Relaxed structures from a DFT study of the reaction O-Mn(iPr-amd)* + NH3 → O-Mn(NH2)* + HiPr-amd (co-reactant's ligand exchange; following O-H* + Mn(iPr-amd)2 → O-Mn(iPr-amd)* + HiPr-amd; the grafted Mn is bonded to one O and one OH of the surface; iPr-amd = N,N'-diisopropylacetamidinato) on α-cristobalite SiO2(101) with 4.9 single silanols per nm²

They can include metastable forms and reference structures, such as a clean host or a free molecule. Learned potentials proposed many of the starting structures, and made any amorphous part.

A slab (C8H35MnN3O64Si32, net moment 5 μB), relaxed in r2SCAN+rVV10 with the first 40 atoms held:
143
Lattice="12.8567 0 0 -2.0524 12.6918 0 0 0 27.5" pbc="T T F"
H 7.08 2.814 6
H 3.353 5.987 6
H -0.375 9.16 6
H 8.755 12.333 6
H 1.73 0.184 6.474
H 10.859 3.357 6.474
H 7.132 6.53 6.474
H 3.405 9.703 6.474
O 5.86 1.102 7.332
O 2.133 4.275 7.332
O 11.262 7.448 7.332
O 7.535 10.621 7.332
Si 6.589 2.542 7.355
Si 2.862 5.715 7.355
Si -0.866 8.888 7.355
Si 8.264 12.061 7.355
Si 2.254 0.294 7.843
O 9.266 0.518 7.774
Si 11.383 3.467 7.843
O 5.539 3.691 7.774
Si 7.656 6.64 7.843
O 1.812 6.864 7.774
Si 3.929 9.813 7.843
O 10.942 10.037 7.774
O 0 2.816 7.898
O 9.129 5.989 7.898
O 5.402 9.162 7.898
O 1.675 12.335 7.898
Si 5.232 0.017 8.345
O 2.383 1.84 8.29
Si 1.505 3.19 8.345
O 11.512 5.013 8.29
Si 10.634 6.363 8.345
O 7.785 8.186 8.29
Si 6.907 9.536 8.345
O 4.058 11.358 8.29
O 7.806 2.577 8.414
O 4.078 5.75 8.414
O 0.351 8.923 8.414
O 9.48 12.096 8.414
Si 10.773 11.239 8.848
Si 9.107 1.719 8.854
O 10.407 2.678 8.861
Si 5.377 4.888 8.851
O 6.677 5.847 8.865
Si 1.653 8.069 8.858
O 2.956 9.02 8.864
O -0.774 12.186 8.867
O 5.277 0.66 9.819
O 1.531 3.83 9.826
O 10.669 7.006 9.823
O 6.902 10.159 9.832
O 5.18 4.278 10.335
O 10.51 10.671 10.337
O 8.939 1.157 10.356
O 1.484 7.534 10.379
O 0.092 2.143 11.234
O 9.168 5.356 11.206
O 1.779 11.677 11.214
Si 4.622 0.404 11.266
Si 0.867 3.565 11.266
Si 9.977 6.756 11.252
O 5.446 8.57 11.338
Si 6.245 9.987 11.296
O 3.571 1.602 11.565
O -0.157 4.767 11.609
O 8.968 7.969 11.586
O 5.275 11.221 11.62
Si 9.393 1.384 11.896
Si 5.645 4.502 11.869
Si 1.914 7.734 11.93
Si 11.041 10.853 11.852
O -0.339 10.222 11.962
O 7.125 3.919 12.135
O 10.866 0.772 12.162
O 9.534 2.962 12.246
O 5.74 6.079 12.187
O 3.382 7.135 12.233
Si 1.167 10.682 12.334
O -1.684 12.409 12.268
O 5.75 0.449 12.409
Si 12.42 1.113 12.377
O 2.024 3.579 12.399
Si 8.669 4.315 12.352
O 11.125 6.744 12.396
Si 4.948 7.465 12.411
O 1.992 9.286 12.381
O 7.446 9.978 12.387
Si 3.346 2.7 12.73
Si -0.4 5.894 12.745
Si 8.742 9.09 12.733
O 8.333 0.656 12.85
O 4.604 3.717 12.832
O 0.852 6.911 12.838
O 10.037 10.054 12.845
Si 5.034 12.294 12.842
O 1.263 11.498 13.731
O -0.172 1.801 13.838
O 8.889 5.03 13.809
O 5.258 7.993 13.928
H 0.753 1.785 14.126
O 3.015 1.932 14.133
H 9.794 4.981 14.147
H 6.2 8.167 14.085
O 8.384 8.338 14.144
H 3.291 1.004 14.178
O -0.721 5.17 14.173
H 8.678 7.422 14.222
O 4.855 11.593 14.238
H -0.413 4.261 14.271
H -0.136 8.956 14.348
H 1.223 10.991 14.601
H 2.096 7.937 15.166
C -0.47 9.065 15.382
H -1.09 9.962 15.443
Mn 3.527 11.037 15.499
H 5.204 1.873 15.598
H -1.097 8.2 15.61
H 4.805 8.734 15.784
C 1.62 7.909 16.15
N 1.533 10.335 16.115
H 1.042 6.985 16.211
C 0.726 9.132 16.332
H 5.807 9.886 16.346
N 4.857 9.534 16.415
H 6.502 1.29 16.648
C 5.512 1.755 16.637
N 2.409 12.279 16.766
H 2.403 7.882 16.911
C 1.418 11.416 16.91
H 5.593 2.746 17.086
C 4.522 0.89 17.408
H 3.538 1.378 17.364
H 0.347 9.124 17.362
H 4.708 9.205 17.361
H -0.662 11.234 17.417
C 0.264 11.608 17.852
H 0.138 12.658 18.108
H 0.437 11.058 18.78
H 5.931 0.295 18.929
C 4.947 0.766 18.871
H 5.011 1.75 19.341
H 4.246 0.158 19.446

A slab (C8H35MnN3O64Si32, net moment 5 μB), relaxed in r2SCAN+rVV10 with the first 40 atoms held:
143
Lattice="12.8567 0 0 -2.0524 12.6918 0 0 0 27.5" pbc="T T F"
H 7.08 2.814 6
H 3.353 5.987 6
H -0.375 9.16 6
H 8.755 12.333 6
H 1.73 0.184 6.474
H 10.859 3.357 6.474
H 7.132 6.53 6.474
H 3.405 9.703 6.474
O 5.86 1.102 7.332
O 2.133 4.275 7.332
O 11.262 7.448 7.332
O 7.535 10.621 7.332
Si 6.589 2.542 7.355
Si 2.862 5.715 7.355
Si -0.866 8.888 7.355
Si 8.264 12.061 7.355
Si 2.254 0.294 7.843
O 9.266 0.518 7.774
Si 11.383 3.467 7.843
O 5.539 3.691 7.774
Si 7.656 6.64 7.843
O 1.812 6.864 7.774
Si 3.929 9.813 7.843
O 10.942 10.037 7.774
O 0 2.816 7.898
O 9.129 5.989 7.898
O 5.402 9.162 7.898
O 1.675 12.335 7.898
Si 5.232 0.017 8.345
O 2.383 1.84 8.29
Si 1.505 3.19 8.345
O 11.512 5.013 8.29
Si 10.634 6.363 8.345
O 7.785 8.186 8.29
Si 6.907 9.536 8.345
O 4.058 11.358 8.29
O 7.806 2.577 8.414
O 4.078 5.75 8.414
O 0.351 8.923 8.414
O 9.48 12.096 8.414
Si 10.775 11.239 8.845
Si 9.105 1.717 8.86
O 10.408 2.674 8.863
Si 5.377 4.894 8.862
O 6.683 5.844 8.865
Si 1.646 8.068 8.851
O 2.956 9.012 8.867
O -0.774 12.188 8.866
O 5.289 0.638 9.831
O 1.539 3.821 9.829
O 10.652 6.992 9.831
O 6.987 10.145 9.829
O 10.524 10.667 10.331
O 8.919 1.154 10.363
O 5.173 4.38 10.386
O 1.392 7.533 10.355
O 0.089 2.116 11.211
O 9.23 5.291 11.244
O 5.502 8.489 11.242
O 1.787 11.629 11.201
Si 4.645 0.346 11.278
Si 0.875 3.532 11.265
Si 9.997 6.719 11.275
Si 6.306 9.904 11.263
O 5.298 11.125 11.532
O 3.616 1.552 11.605
O -0.148 4.727 11.625
O 8.969 7.906 11.643
Si 11.051 10.846 11.846
Si 9.37 1.324 11.912
Si 5.624 4.552 11.935
Si 1.896 7.693 11.882
O 3.373 7.069 12.011
O -0.333 10.201 11.967
O 10.863 0.745 12.143
O 7.107 3.963 12.153
O 9.457 2.888 12.324
Si 1.181 10.636 12.327
O -1.668 12.402 12.264
O 5.777 0.324 12.424
Si 12.415 1.094 12.36
O 2.029 3.517 12.399
Si 8.663 4.288 12.393
O 5.694 6.099 12.416
O 11.167 6.727 12.395
Si 4.887 7.499 12.369
O 2.002 9.236 12.372
O 7.443 9.88 12.416
Si 3.36 2.662 12.751
Si -0.377 5.86 12.757
O 0.89 6.861 12.843
Si 8.781 9.045 12.786
O 10.034 10.068 12.829
Si 5.057 12.137 12.792
O 8.349 0.507 12.852
O 4.599 3.698 12.858
O 1.298 11.456 13.723
O -0.192 1.796 13.818
O 8.866 5.007 13.847
O 4.982 8.252 13.816
H 5.044 9.225 13.789
H 0.729 1.777 14.117
O 4.88 11.267 14.107
H 3.288 0.962 14.184
O 3.036 1.897 14.158
H 9.778 5.048 14.165
O -0.697 5.142 14.188
H -0.44 4.215 14.263
H 8.445 7.421 14.262
O 8.65 8.363 14.252
H -0.068 8.933 14.379
H 1.287 10.954 14.589
H 2.116 7.882 15.233
C -0.411 9.085 15.405
H -1 10.004 15.43
H 5.361 1.784 15.464
Mn 3.624 10.948 15.544
H -1.074 8.252 15.648
H 4.878 8.606 15.937
N 1.624 10.31 16.141
C 1.635 7.885 16.216
H 1.03 6.98 16.292
C 0.776 9.136 16.368
H 5.927 9.748 16.411
C 5.662 1.712 16.509
N 4.959 9.453 16.499
H 6.648 1.239 16.55
N 2.529 12.258 16.73
H 5.753 2.723 16.908
C 1.513 11.424 16.888
H 2.414 7.85 16.981
H 3.681 1.395 17.237
C 4.657 0.897 17.313
H -0.583 11.323 17.345
H 0.386 9.159 17.394
H 4.797 9.202 17.467
C 0.343 11.679 17.794
H 2.298 0.047 18.022
H 0.478 11.146 18.738
C 5.069 0.832 18.783
H 6.046 0.349 18.869
H 5.144 1.834 19.211
H 4.356 0.258 19.376

A slab (C8H35MnN3O64Si32, net moment 5 μB), relaxed in r2SCAN+rVV10 with the first 40 atoms held:
143
Lattice="12.8567 0 0 -2.0524 12.6918 0 0 0 27.5" pbc="T T F"
H 7.08 2.814 6
H 3.353 5.987 6
H -0.375 9.16 6
H 8.755 12.333 6
H 1.73 0.184 6.474
H 10.859 3.357 6.474
H 7.132 6.53 6.474
H 3.405 9.703 6.474
O 5.86 1.102 7.332
O 2.133 4.275 7.332
O 11.262 7.448 7.332
O 7.535 10.621 7.332
Si 6.589 2.542 7.355
Si 2.862 5.715 7.355
Si -0.866 8.888 7.355
Si 8.264 12.061 7.355
Si 2.254 0.294 7.843
O 9.266 0.518 7.774
Si 11.383 3.467 7.843
O 5.539 3.691 7.774
Si 7.656 6.64 7.843
O 1.812 6.864 7.774
Si 3.929 9.813 7.843
O 10.942 10.037 7.774
O 0 2.816 7.898
O 9.129 5.989 7.898
O 5.402 9.162 7.898
O 1.675 12.335 7.898
Si 5.232 0.017 8.345
O 2.383 1.84 8.29
Si 1.505 3.19 8.345
O 11.512 5.013 8.29
Si 10.634 6.363 8.345
O 7.785 8.186 8.29
Si 6.907 9.536 8.345
O 4.058 11.358 8.29
O 7.806 2.577 8.414
O 4.078 5.75 8.414
O 0.351 8.923 8.414
O 9.48 12.096 8.414
Si 5.377 4.888 8.849
Si 10.774 11.238 8.849
Si 9.107 1.719 8.854
O 10.407 2.678 8.861
O 6.677 5.848 8.865
Si 1.654 8.069 8.856
O 2.955 9.021 8.864
O -0.774 12.187 8.867
O 5.27 0.653 9.821
O 1.532 3.831 9.826
O 10.668 7.007 9.823
O 6.894 10.166 9.831
O 5.183 4.277 10.332
O 10.52 10.669 10.339
O 8.939 1.155 10.355
O 1.489 7.526 10.374
O 0.09 2.146 11.231
O 9.162 5.364 11.208
O 1.762 11.693 11.247
Si 4.615 0.415 11.271
Si 0.865 3.567 11.265
Si 9.975 6.762 11.252
O 5.435 8.583 11.333
Si 6.237 9.998 11.296
O 3.573 1.624 11.559
O -0.164 4.768 11.603
O 8.97 7.977 11.586
O 5.268 11.23 11.634
Si 9.394 1.388 11.893
Si 5.65 4.512 11.864
Si 1.918 7.73 11.924
Si 11.042 10.855 11.857
O -0.341 10.22 11.988
O 7.125 3.922 12.138
O 10.866 0.774 12.162
O 9.537 2.967 12.235
O 5.752 6.092 12.169
O 3.386 7.135 12.236
O -1.682 12.413 12.263
O 5.747 0.469 12.408
Si 12.419 1.115 12.375
O 2.016 3.584 12.403
Si 8.669 4.318 12.351
O 11.122 6.745 12.397
Si 4.951 7.471 12.406
O 1.997 9.284 12.365
O 7.44 9.984 12.384
Si 1.167 10.677 12.355
Si 3.35 2.718 12.728
Si -0.402 5.895 12.74
Si 8.736 9.098 12.732
O 4.6 3.743 12.829
O 0.852 6.909 12.828
O 10.03 10.064 12.848
Si 5.027 12.312 12.849
O 8.333 0.667 12.85
O -0.172 1.803 13.836
O 8.894 5.024 13.812
O 1.27 11.459 13.772
O 5.281 7.992 13.921
H 0.753 1.786 14.122
O 3.034 1.95 14.133
H 9.8 4.976 14.146
H 6.231 8.127 14.072
O 8.37 8.347 14.142
H 3.347 1.036 14.199
O -0.716 5.17 14.17
H 8.693 7.442 14.236
H -0.411 4.259 14.263
O 4.839 11.631 14.253
H -0.147 8.963 14.443
H 1.26 10.931 14.626
H 2.342 8.076 14.853
C -0.326 8.854 15.515
Mn 3.55 11.093 15.566
H -0.81 7.886 15.668
H 4.966 8.897 15.698
H 1.477 6.872 15.81
H -1.02 9.639 15.822
C 1.96 7.85 15.85
N 1.635 10.232 16.149
C 0.984 8.931 16.3
H 5.934 10.074 16.271
N 5.015 9.656 16.379
H 2.812 7.789 16.532
H 2.567 1.537 16.594
H 5.072 1.433 16.925
N 2.33 12.222 16.859
C 1.433 11.26 16.999
H 4.954 9.253 17.306
H 0.757 8.746 17.358
C 4.393 0.826 17.533
H -0.555 11.828 17.509
C 3.063 1.583 17.563
H 3.257 2.635 17.781
C 0.28 11.289 17.963
H -0.068 10.285 18.195
H 2.383 1.212 18.329
H 5.992 0.24 18.874
C 5.017 0.728 18.926
H 0.541 11.796 18.888
H 5.152 1.723 19.355
H 4.386 0.152 19.607

A slab (C8H35MnN3O64Si32, net moment 5 μB), relaxed in r2SCAN+rVV10 with the first 40 atoms held:
143
Lattice="12.8567 0 0 -2.0524 12.6918 0 0 0 27.5" pbc="T T F"
H 7.08 2.814 6
H 3.353 5.987 6
H -0.375 9.16 6
H 8.755 12.333 6
H 1.73 0.184 6.474
H 10.859 3.357 6.474
H 7.132 6.53 6.474
H 3.405 9.703 6.474
O 5.86 1.102 7.332
O 2.133 4.275 7.332
O 11.262 7.448 7.332
O 7.535 10.621 7.332
Si 6.589 2.542 7.355
Si 2.862 5.715 7.355
Si -0.866 8.888 7.355
Si 8.264 12.061 7.355
Si 2.254 0.294 7.843
O 9.266 0.518 7.774
Si 11.383 3.467 7.843
O 5.539 3.691 7.774
Si 7.656 6.64 7.843
O 1.812 6.864 7.774
Si 3.929 9.813 7.843
O 10.942 10.037 7.774
O 0 2.816 7.898
O 9.129 5.989 7.898
O 5.402 9.162 7.898
O 1.675 12.335 7.898
Si 5.232 0.017 8.345
O 2.383 1.84 8.29
Si 1.505 3.19 8.345
O 11.512 5.013 8.29
Si 10.634 6.363 8.345
O 7.785 8.186 8.29
Si 6.907 9.536 8.345
O 4.058 11.358 8.29
O 7.806 2.577 8.414
O 4.078 5.75 8.414
O 0.351 8.923 8.414
O 9.48 12.096 8.414
Si 1.646 8.065 8.849
Si 10.778 11.24 8.845
Si 9.105 1.717 8.859
O 10.407 2.674 8.863
Si 5.377 4.895 8.859
O 6.683 5.845 8.865
O 2.955 9.011 8.866
O -0.775 12.193 8.865
O 5.26 0.652 9.829
O 1.545 3.837 9.82
O 10.652 6.993 9.831
O 6.977 10.142 9.834
O 1.398 7.483 10.336
O 10.549 10.674 10.337
O 8.924 1.151 10.362
O 5.178 4.373 10.38
O 0.091 2.135 11.188
Si 0.872 3.553 11.249
O 1.79 11.626 11.203
Si 4.624 0.351 11.283
O 9.218 5.318 11.259
Si 9.999 6.737 11.279
O 5.489 8.505 11.265
Si 6.304 9.913 11.275
O -0.155 4.747 11.603
O 8.986 7.939 11.642
O 5.312 11.142 11.56
O 3.597 1.551 11.655
Si 9.383 1.337 11.907
Si 5.637 4.552 11.925
Si 1.907 7.67 11.858
Si 11.08 10.865 11.85
O 3.38 7.03 12.015
O -0.318 10.213 12.015
O 10.875 0.756 12.142
O 7.114 3.95 12.15
Si 12.427 1.117 12.344
O 9.478 2.904 12.302
O 2.037 9.215 12.288
O -1.652 12.426 12.262
O 5.783 0.36 12.409
O 2.024 3.549 12.384
Si 8.666 4.293 12.394
O 5.721 6.103 12.393
O 11.169 6.739 12.399
Si 4.886 7.488 12.372
O 7.44 9.88 12.43
Si 1.217 10.626 12.361
Si -0.374 5.868 12.75
Si 3.348 2.699 12.762
O 0.895 6.869 12.845
Si 8.799 9.073 12.789
O 10.038 10.111 12.831
Si 5.06 12.174 12.801
O 8.361 0.534 12.859
O 4.606 3.713 12.853
O -0.173 1.841 13.793
O 4.957 8.209 13.839
O 1.398 11.29 13.791
O 8.857 4.984 13.861
H 5.17 9.157 13.873
H 0.75 1.824 14.087
O 4.805 11.367 14.146
O 2.971 2.042 14.21
H -0.449 4.195 14.22
O -0.685 5.13 14.172
H 9.77 5.066 14.167
H 8.364 7.502 14.303
O 8.712 8.399 14.261
H 3.418 1.23 14.487
H 10.626 11.915 14.911
H -1.113 9.607 15.022
Mn 3.022 11.363 14.969
H 5.559 2.021 15.14
H 3.469 8.686 15.114
H 0.481 11.374 15.227
H 1.87 8.966 15.271
H 6.739 0.782 15.609
N 2.782 9.257 15.612
C 6.078 1.568 15.986
C 10.592 11.95 16.001
C -1.242 9.658 16.106
N 0.173 11.613 16.186
H 12.72 0.303 16.304
H 10.629 9.248 16.327
H 9.621 11.565 16.316
N 4.218 0.025 16.364
H 6.704 2.335 16.443
H -0.485 9.03 16.581
H 2.829 9.002 16.592
C -1.139 11.103 16.584
C 0.966 12.46 16.853
C 5.098 1.011 17.012
H 4.5 1.852 17.381
H -1.193 11.121 17.676
H 4.409 12.237 17.81
H 1.447 0.66 18.009
C 2.482 0.343 18.132
C 5.85 0.374 18.178
H 3.07 1.187 18.476
H 6.516 1.098 18.652
H 0.448 12.272 18.914
H 3.116 12.677 18.936

A slab (C8H32MnN2O64Si32, net moment 5 μB), relaxed in r2SCAN+rVV10 with the first 40 atoms held:
139
Lattice="12.8567 0 0 -2.0524 12.6918 0 0 0 27.5" pbc="T T F"
H 7.08 2.814 6
H 3.353 5.987 6
H -0.375 9.16 6
H 8.755 12.333 6
H 1.73 0.184 6.474
H 10.859 3.357 6.474
H 7.132 6.53 6.474
H 3.405 9.703 6.474
O 5.86 1.102 7.332
O 2.133 4.275 7.332
O 11.262 7.448 7.332
O 7.535 10.621 7.332
Si 6.589 2.542 7.355
Si 2.862 5.715 7.355
Si -0.866 8.888 7.355
Si 8.264 12.061 7.355
Si 2.254 0.294 7.843
O 9.266 0.518 7.774
Si 11.383 3.467 7.843
O 5.539 3.691 7.774
Si 7.656 6.64 7.843
O 1.812 6.864 7.774
Si 3.929 9.813 7.843
O 10.942 10.037 7.774
O 0 2.816 7.898
O 9.129 5.989 7.898
O 5.402 9.162 7.898
O 1.675 12.335 7.898
Si 5.232 0.017 8.345
O 2.383 1.84 8.29
Si 1.505 3.19 8.345
O 11.512 5.013 8.29
Si 10.634 6.363 8.345
O 7.785 8.186 8.29
Si 6.907 9.536 8.345
O 4.058 11.358 8.29
O 7.806 2.577 8.414
O 4.078 5.75 8.414
O 0.351 8.923 8.414
O 9.48 12.096 8.414
Si 1.649 8.064 8.848
Si 10.777 11.241 8.844
Si 9.105 1.716 8.86
O 10.407 2.674 8.863
Si 5.378 4.895 8.855
O 6.682 5.846 8.864
O 2.951 9.02 8.866
O -0.772 12.19 8.866
O 5.257 0.66 9.828
O 1.536 3.828 9.824
O 10.633 6.988 9.835
O 6.964 10.167 9.821
O 1.427 7.487 10.34
O 10.564 10.667 10.339
O 8.931 1.132 10.357
O 5.175 4.354 10.363
O 0.078 2.14 11.215
O 5.488 8.511 11.232
O 1.794 11.667 11.23
Si 4.632 0.404 11.289
Si 0.863 3.558 11.259
O 9.232 5.324 11.313
Si 9.999 6.751 11.3
Si 6.289 9.923 11.26
O -0.155 4.762 11.605
O 5.274 11.134 11.557
O 3.606 1.593 11.663
O 8.989 7.956 11.661
Si 9.391 1.316 11.903
Si 5.659 4.55 11.898
Si 1.945 7.659 11.861
Si 11.062 10.866 11.859
O 3.421 7.051 12.038
O 10.882 0.731 12.146
O 7.121 3.908 12.107
O -0.32 10.222 12.051
O 9.487 2.883 12.284
O 5.781 6.104 12.329
O 2.062 9.229 12.26
Si 1.222 10.598 12.286
O -1.636 12.424 12.261
O 5.783 0.375 12.416
Si 12.427 1.11 12.365
O 2.01 3.551 12.394
Si 8.663 4.266 12.41
O 11.192 6.774 12.394
Si 4.945 7.485 12.367
O 7.438 9.92 12.395
Si 3.353 2.739 12.787
O 4.605 3.762 12.839
Si -0.364 5.887 12.753
O 0.918 6.877 12.834
Si 8.774 9.099 12.798
O 10.045 10.102 12.842
Si 5.053 12.168 12.797
O 8.368 0.504 12.85
O -0.175 1.798 13.826
O 5.146 8.151 13.835
O 1.437 11.289 13.777
O 8.789 4.888 13.903
H 5.031 9.108 13.941
H 0.75 1.828 14.111
O 4.761 11.363 14.141
O 3.007 2.093 14.23
H 9.669 5.128 14.214
O -0.674 5.169 14.179
H 6.101 2.442 14.318
H -0.427 4.242 14.263
O 8.638 8.477 14.283
H 0.671 11.342 14.362
H 7.824 8 14.473
H 3.697 1.64 14.778
Mn 3.159 11.732 15.149
H 7.312 1.621 15.306
C 6.558 2.414 15.306
H 7.065 3.365 15.47
H -0.472 10.298 15.467
N 4.801 0.924 16.032
H -0.942 11.938 15.99
C -0.649 10.943 16.335
C 5.526 2.148 16.392
H 4.832 3.002 16.426
H 1.427 9.114 16.602
N 1.664 11.765 16.633
C 3.874 0.371 16.838
H -1.502 10.508 16.857
C 0.588 10.994 17.24
C 1.1 9.59 17.53
H 1.994 1.025 17.611
H 6.905 1.165 17.724
C 6.222 2.018 17.745
C 3.056 1.159 17.821
H 3.287 2.219 17.761
H 6.806 2.916 17.959
H 0.317 8.971 17.971
H 1.949 9.622 18.213
H 0.292 11.458 18.189
H 5.518 1.87 18.565
H 3.229 0.816 18.843

A slab (H17MnNO64Si32, net moment 5 μB), relaxed in r2SCAN+rVV10 with the first 40 atoms held:
115
Lattice="12.8567 0 0 -2.0524 12.6918 0 0 0 27.5" pbc="T T F"
H 7.08 2.814 6
H 3.353 5.987 6
H -0.375 9.16 6
H 8.755 12.333 6
H 1.73 0.184 6.474
H 10.859 3.357 6.474
H 7.132 6.53 6.474
H 3.405 9.703 6.474
O 5.86 1.102 7.332
O 2.133 4.275 7.332
O 11.262 7.448 7.332
O 7.535 10.621 7.332
Si 6.589 2.542 7.355
Si 2.862 5.715 7.355
Si -0.866 8.888 7.355
Si 8.264 12.061 7.355
Si 2.254 0.294 7.843
O 9.266 0.518 7.774
Si 11.383 3.467 7.843
O 5.539 3.691 7.774
Si 7.656 6.64 7.843
O 1.812 6.864 7.774
Si 3.929 9.813 7.843
O 10.942 10.037 7.774
O 0 2.816 7.898
O 9.129 5.989 7.898
O 5.402 9.162 7.898
O 1.675 12.335 7.898
Si 5.232 0.017 8.345
O 2.383 1.84 8.29
Si 1.505 3.19 8.345
O 11.512 5.013 8.29
Si 10.634 6.363 8.345
O 7.785 8.186 8.29
Si 6.907 9.536 8.345
O 4.058 11.358 8.29
O 7.806 2.577 8.414
O 4.078 5.75 8.414
O 0.351 8.923 8.414
O 9.48 12.096 8.414
Si 5.381 4.895 8.85
Si 9.1 1.717 8.853
O 10.409 2.668 8.865
O 6.681 5.851 8.863
Si 1.651 8.065 8.855
O 2.952 9.021 8.864
Si 10.777 11.239 8.854
O -0.775 12.192 8.865
O 5.255 0.649 9.825
O 1.533 3.792 9.845
O 10.664 7.009 9.822
O 6.937 10.189 9.814
O 8.857 1.148 10.34
O 5.208 4.337 10.357
O 1.464 7.492 10.356
O 10.571 10.684 10.359
O 9.244 5.309 11.224
O 5.443 8.568 11.226
Si 4.61 0.445 11.284
O 0.075 2.156 11.307
Si 0.884 3.56 11.301
Si 9.996 6.743 11.261
Si 6.243 9.985 11.252
O 1.686 11.763 11.292
O 3.613 1.685 11.584
O -0.121 4.783 11.621
O 8.957 7.93 11.599
O 5.25 11.205 11.559
Si 9.35 1.32 11.871
Si 5.699 4.583 11.88
Si 1.931 7.712 11.894
Si 11.035 10.856 11.9
O 10.825 0.668 12.013
O 7.158 3.957 12.147
O 3.407 7.106 12.137
O -0.341 10.249 12.111
O 5.815 6.155 12.235
O 2.054 9.294 12.224
O 9.519 2.885 12.257
Si 4.949 7.51 12.346
O -1.723 12.409 12.35
O 5.753 0.436 12.409
Si 12.336 1.094 12.37
O 2.036 3.564 12.441
Si 8.72 4.281 12.371
O 11.155 6.767 12.389
O 7.414 9.948 12.369
Si 1.198 10.653 12.361
Si 8.712 9.063 12.733
Si 3.417 2.778 12.756
O 4.633 3.841 12.844
Si -0.375 5.916 12.752
O 0.88 6.929 12.835
O 10 10.039 12.838
Si 5.01 12.231 12.822
O 8.329 0.572 12.86
O 12.463 1.843 13.817
O 8.962 4.973 13.829
O 5.148 8.199 13.826
O 1.516 11.186 13.879
H 9.875 4.959 14.148
H 6.071 8.344 14.093
O 8.33 8.345 14.146
H 1.451 12.133 14.053
O 3.309 1.968 14.168
O -0.721 5.192 14.171
O 4.773 11.447 14.167
H -0.328 4.324 14.317
H 8.661 7.452 14.293
H 12.292 1.321 14.603
Mn 3.658 9.985 14.692
H 3.821 2.309 14.903
N 2.59 8.646 15.495
H 2.942 7.756 15.818
H 1.667 8.781 15.881

A slab (H17MnNO64Si32, net moment 5 μB), relaxed in r2SCAN+rVV10 with the first 40 atoms held:
115
Lattice="12.8567 0 0 -2.0524 12.6918 0 0 0 27.5" pbc="T T F"
H 7.08 2.814 6
H 3.353 5.987 6
H -0.375 9.16 6
H 8.755 12.333 6
H 1.73 0.184 6.474
H 10.859 3.357 6.474
H 7.132 6.53 6.474
H 3.405 9.703 6.474
O 5.86 1.102 7.332
O 2.133 4.275 7.332
O 11.262 7.448 7.332
O 7.535 10.621 7.332
Si 6.589 2.542 7.355
Si 2.862 5.715 7.355
Si -0.866 8.888 7.355
Si 8.264 12.061 7.355
Si 2.254 0.294 7.843
O 9.266 0.518 7.774
Si 11.383 3.467 7.843
O 5.539 3.691 7.774
Si 7.656 6.64 7.843
O 1.812 6.864 7.774
Si 3.929 9.813 7.843
O 10.942 10.037 7.774
O 0 2.816 7.898
O 9.129 5.989 7.898
O 5.402 9.162 7.898
O 1.675 12.335 7.898
Si 5.232 0.017 8.345
O 2.383 1.84 8.29
Si 1.505 3.19 8.345
O 11.512 5.013 8.29
Si 10.634 6.363 8.345
O 7.785 8.186 8.29
Si 6.907 9.536 8.345
O 4.058 11.358 8.29
O 7.806 2.577 8.414
O 4.078 5.75 8.414
O 0.351 8.923 8.414
O 9.48 12.096 8.414
Si 1.652 8.067 8.849
Si 9.103 1.718 8.857
O 10.408 2.672 8.863
Si 5.377 4.893 8.853
O 6.681 5.846 8.865
O 2.953 9.022 8.865
Si 10.778 11.239 8.854
O -0.775 12.192 8.864
O 5.263 0.647 9.824
O 1.512 3.818 9.832
O 10.665 6.989 9.832
O 6.939 10.182 9.816
O 1.465 7.495 10.349
O 8.894 1.166 10.359
O 5.171 4.341 10.359
O 10.578 10.676 10.357
O 9.209 5.3 11.224
O 5.476 8.539 11.238
Si 4.612 0.45 11.281
O 0.066 2.153 11.276
Si 0.857 3.567 11.28
Si 9.984 6.721 11.266
Si 6.253 9.971 11.257
O 1.679 11.772 11.288
O 3.625 1.698 11.568
O -0.172 4.769 11.625
O 8.962 7.923 11.603
O 5.249 11.184 11.559
Si 9.361 1.328 11.902
Si 5.66 4.547 11.889
Si 1.945 7.726 11.878
Si 11.048 10.85 11.897
O 10.845 0.714 12.09
O 7.125 3.914 12.104
O 3.411 7.106 12.127
O -0.329 10.238 12.112
O 2.075 9.304 12.217
O 9.504 2.896 12.315
O 5.794 6.116 12.268
O -1.698 12.407 12.323
O 5.751 0.42 12.41
Si 12.38 1.096 12.387
O 2.017 3.598 12.404
Si 8.669 4.275 12.366
O 11.13 6.713 12.413
Si 4.956 7.49 12.355
O 7.429 9.949 12.369
Si 1.206 10.659 12.359
Si -0.357 5.922 12.743
Si 8.723 9.06 12.736
Si 3.365 2.768 12.754
O 0.878 6.953 12.812
O 10.013 10.033 12.835
Si 5.009 12.215 12.82
O 8.327 0.556 12.856
O 4.613 3.79 12.862
O 8.846 5.006 13.819
O 5.134 8.19 13.832
O -0.195 1.715 13.872
O 1.533 11.181 13.878
H 12.351 2.609 14.052
O 8.351 8.332 14.146
H 6.051 8.351 14.107
H 1.517 12.129 14.058
O 3.143 1.978 14.161
O -0.539 5.166 14.186
H 8.615 7.41 14.244
O 4.769 11.42 14.158
H 9.696 4.884 14.254
H 2.219 1.898 14.426
Mn 3.647 9.968 14.691
H -0.053 5.539 14.925
N 2.576 8.628 15.518
H 2.984 7.796 15.925
H 1.728 8.84 16.027
